Computed values

CuZrF6 (P2/c) by DFT (PBEsol) -> density of electronic states g(E) within roughly 0.4 eV on either side of the Fermi level 0.282 states/eV per atom, spin polarisation near the Fermi level -81.23 %, highest spin moment of any atom 0.758 μB, E − E(P-1 ordering) 43.16 meV atom⁻¹
cubic Cd1 O4 Sc2 (Fd-3m, #227), at 4 GPa by HSE06 hybrid DFT -> compression modulus 173 GPa
CrGeO3 (Pmma), no spin by rVV10 -> density of electronic states g(E) within roughly 0.2 eV on either side of the Fermi level 0.539 states/eV per atom, total energy with respect to the ferromagnetically initialized calculation 63.50 meV per Cr atom
karrooite (MgTi2O5) (Cmcm), -0.8% biaxial strain in the (010) plane by r2SCAN meta-GGA (remark: doubtful) -> average electron effective mass 1.99 mₑ
trigonal ordered Hf0.5Zr0.5SiC2 (P3m1, #156), +4.5% biaxial strain in the (0001) plane, other dimensions held by r2SCAN meta-GGA -> median photon energy hν for optical transitions 4.566 eV, E_strain 59.02 meV atom⁻¹, ⟨σ_∥⟩ (tension positive) 14.52 GPa
trigonal Ac1 Bi2 Li2 Na1 (P-3m1, #164) by DFT (PBEsol) -> min. optical phonon freq. at Γ (imag. as negative) 64.13 cm-1
orthorhombic Rh1 Sn2 (Pnma, #62), +5.4% shear strain between [001] and [100] by r2SCAN meta-GGA -> density of electronic states g(E) within roughly 0.4 eV on either side of the Fermi level 0.446 states/eV per atom, E_strain 7.760 meV atom⁻¹, stress in shear 2.173 GPa
rhombohedral Be2 Se3 Te2 Zn3 (R3m, #160), at 1 GPa by HSE06 hybrid DFT -> computed lowest direct band-gap energy E_dir 1.939 eV